{"formula": "TiO2–La2O3–HfO2 glass (45.1 mol% TiO2, 22 mol% La2O3, 32.9 mol% HfO2)", "xc": "r2SCAN+rVV10", "remark": "a learned potential made the glass", "mean Born charge (Hf) [e]": 5.04, "mean Born charge (La) [e]": 4.29, "mean Born charge (O) [e]": -2.53, "mean Born charge (Ti) [e]": 4.60}
{"formula": "Ge17Te45Se38 glass (at.%)", "xc": "r2SCAN+rVV10", "remark": "a learned potential made the glass; this method failed its lab check; its conductivities tend to be low", "Allen-Feldman thermal conductivity (600 K) [W/(m K)]": 0.123}
{"formula": "amorphous ZrTiO4", "xc": "r2SCAN+rVV10", "remark": "a learned potential made the glass", "mean Born charge (O) [e]": -2.61, "mean Born charge (Ti) [e]": 5.02, "mean Born charge (Zr) [e]": 5.43}
{"formula": "B38C62 glass (at.%, mass density 3.042 g cm⁻³)", "xc": "r2SCAN+rVV10", "remark": "a learned potential made the glass; the glass is under strong stress; this method failed its lab check; its conductivities tend to be low", "Allen-Feldman thermal conductivity (600 K) [W/(m K)]": 3.12}